formula & case & method & remark & result \\
\hline
F-43m GaP containing 7.7×10²⁰ cm⁻³ of Si_P defects (3.12% of P sites) & neutral dopants arranged periodically, fixed undoped r2SCAN cell, without spin-orbit interaction & TASK on r²SCAN geometries & not checked against measurements & VBM shift upon doping, with host-core alignment 0.180 eV; band-unfolding weight of the VBM state 90 %; Si character of the VBM 5.7 %; CBM energy of the doped crystal relative to the pristine CBM, after alignment at the host cores 0.042 eV; spectral weight retained by the conduction band edge 99 %; Si share of the CB edge 0.6 % \\
Zn2SnO4 (P4122) with 25% of the Sn sites occupied by Zr (3.1×10²¹ cm⁻³) & neutral dopants arranged periodically, fixed undoped r2SCAN cell, without spin-orbit interaction & LAK on r²SCAN geometries & not checked against measurements & VBM shift upon doping, with host-core alignment -0.022 eV; band-unfolding weight of the VBM state 98 %; Zr character of the VBM 0.2 %; CBM energy of the doped crystal relative to the pristine CBM, after alignment at the host cores 0.314 eV; spectral weight retained by the conduction band edge 88 %; Zr share of the CB edge 1.3 % \\
BN in the cubic F-43m structure with 3.12% of the N atoms replaced by Se (2.7×10²¹ cm⁻³) & neutral dopants arranged periodically, fixed undoped r2SCAN cell, without spin-orbit interaction & LAK on r²SCAN geometries & not checked against measurements & VBM shift upon doping, with host-core alignment 0.163 eV; band-unfolding weight of the VBM state 89 %; Se character of the VBM 9.0 %; CBM energy of the doped crystal relative to the pristine CBM, after alignment at the host cores -0.269 eV; spectral weight retained by the conduction band edge 98 %; Se share of the CB edge 6.2 % \\
Bi-substituted Si3Ge (P-4m2, 3.12% of Ge atoms replaced, dopant density 3.8×10²⁰ cm⁻³) & atomically ordered alloy, neutral dopants on a regular lattice, r2SCAN cell of the dopant-free crystal, SOC off & TASK on r²SCAN geometries & not checked against measurements & VBM shift upon doping, with host-core alignment -0.015 eV; band-unfolding weight of the VBM state 100 %; Bi character of the VBM 1.4 %; CBM energy of the doped crystal relative to the pristine CBM, after alignment at the host cores -0.164 eV; spectral weight retained by the conduction band edge 88 %; Bi share of the CB edge 7.8 % \\
SiGe (F-43m) with Zn on 3.12% of the Ge sites (7.3×10²⁰ cm⁻³) & ordered alloy, periodic array of neutral dopants, at the undoped r2SCAN lattice, no spin-orbit coupling & DFT (r2SCAN) & not checked against measurements & VBM shift upon doping, with host-core alignment 0.251 eV; band-unfolding weight of the VBM state 85 %; Zn character of the VBM 6.6 %; CBM energy of the doped crystal relative to the pristine CBM, after alignment at the host cores 0.086 eV; spectral weight retained by the conduction band edge 98 %; Zn share of the CB edge 0.8 % \\
AlP (F-43m) with C on 1.56% of the P sites (3.8×10²⁰ cm⁻³) & periodic array of neutral dopants, at the undoped r2SCAN lattice, no spin-orbit coupling & LAK on r²SCAN geometries & not checked against measurements & VBM shift upon doping, with host-core alignment 0.045 eV; band-unfolding weight of the VBM state 99 %; C character of the VBM 1.7 %; CBM energy of the doped crystal relative to the pristine CBM, after alignment at the host cores 0.034 eV; spectral weight retained by the conduction band edge 100 %; C share of the CB edge 0.3 % \\
sulfur-doped 2H-MoSe2 (P63/mmc) at a doping level of 3.2×10²⁰ atoms/cm³ (1% Se-site substitution) & layered bulk, neutral dopants in a periodic supercell, undoped r2SCAN+rVV10 lattice parameters, without SOC & r²SCAN on r²SCAN+rVV10 geometries & not checked against measurements & VBM shift upon doping, with host-core alignment 0.004 eV; band-unfolding weight of the VBM state 100 %; S character of the VBM 0.3 %; CBM energy of the doped crystal relative to the pristine CBM, after alignment at the host cores 0.005 eV; spectral weight retained by the conduction band edge 100 %; S share of the CB edge 0.2 % \\
Pb-substituted Si3Ge (P-4m2, 6.25% of Ge atoms replaced, dopant density 7.5×10²⁰ cm⁻³) & atomically ordered alloy, neutral dopants on a regular lattice, r2SCAN cell of the dopant-free crystal, SOC off & TASK on r²SCAN geometries & not checked against measurements & VBM shift upon doping, with host-core alignment 0.051 eV; band-unfolding weight of the VBM state 97 %; Pb character of the VBM 3.8 %; CBM energy of the doped crystal relative to the pristine CBM, after alignment at the host cores -0.063 eV; spectral weight retained by the conduction band edge 97 %; Pb share of the CB edge 5.2 % \\